First-principles data

With r²SCAN+rVV10, we obtain for the reaction O-H* + AlCl3 → O-AlCl2* + HCl (first ligand exchange) on chlorinated alpha-Al2O3(0001), terminal Cl at 5.1 per nm² and bridging OH at 5.1 per nm² (1.37 nm² cell) a newly formed Al–O bond distance in the final state of 1.92 Å.